Compound  System  Functional  Remark  Quadrupole interaction constant C_Q of the ⁷¹Ga nucleus [MHz]
amorphous InGaZnO4  Ga atom (bonded to 4 O; 3.67 Å from the defect) at an O vacancy holding one H (charge -1; as H on metal; the missing O was bonded to 1 In, 1 Ga and 1 Zn; nearest metals In at 1.6 Å, Ga at 1.7 Å, Zn at 2.5 Å, Zn at 2.7 Å and Ga at 3.7 Å)  HSE06 on r²SCAN geometries  such values missed their lab check; a learned potential made the glass; metals trap two of the electrons, and in HSE06 such forms are almost never as stable as charge +1  -13.7